Simulation summary

compound; symmetry; system; theory; density of electronic states g(E) within roughly 0.4 eV on either side of the Fermi level [states/eV per atom]
AlV3Nb2; R-3m; -; GGA-PBEsol; 1.062
Si4C; Imm2; neutral vacant Si site (site 3 of 5), periodic cell with 30 atoms; GGA-PBEsol; 0.110